orthorhombic NaAgIn2Se4 (Ama2, #40) by MS0 (remark: doubtful: it includes the strain energy of another functional's geometry) -> relative energy vs. I-4 ordering 67.55 meV/atom
tetragonal VPd6In (P4/mmm, #123), at p = 10 GPa by hybrid DFT (HSE06) -> DOS near E_F (about ±0.2 eV) 0.258 states/eV per atom, spin polarization P close to the Fermi level 37.14 %, largest local spin magnetic moment μ_spin 1.283 Bohr magnetons
triclinic Ag3AuSb4Te4 (P-1, #2), P-1 ordering, 50% unlike pairs by mBEEF -> DOS near E_F (about ±0.4 eV) 0.291 states/eV per atom
Be3ZnS3Te (Pm) by DFT (r2SCAN) -> conduction-band effective mass 0.47 m_e
triclinic AlGaP2Te4Se4 (P1, #1), +0.5% strain applied along the [100] axis by MACE-MPA-0 (machine-learned potential) -> E_strain 0.072 meV/atom, uniaxial stress σ (positive in tension) 0.146 GPa
rhombohedral Mg2LaTaO6 (R-3, #148), at p = 7.5 GPa by DFT (PBEsol) -> cell volume per atom 12.2 Å^3/atom
monoclinic C6H6BrN (P21/m, #11), at p = 1.5 GPa by HSE06+D3(BJ) -> calculated smallest direct gap 4.816 eV
Cr2Hf2C3 (R3m), +2% biaxial strain in the (10-10) plane, other dimensions held by DFT (r2SCAN) -> E_strain 14.25 meV/atom, direction-averaged in-plane stress σ_ip (positive for tension) 9.569 GPa